DFT results

MACE-MPA-0 (machine-learned potential) predicts that AsGe2P3Zn2 (C2, #5) (P = 4.5 GPa) has an average volume per atom of 20.1 A^3/atom.
r²SCAN predicts that BaCdSb2 (I4/mmm) (-1.5% biaxial strain in the (001) plane) has an average volume per atom of 31.9 A^3/atom.
EAM (force field) gives Co3Fe2Ni3 (Fmmm, #69) an average volume per atom of 11.2 A^3/atom.
LDA gives GeSc2Se2Te2 (I-4m2) (-2.4% biaxial strain in the (001) plane) an average volume per atom of 23.6 A^3/atom.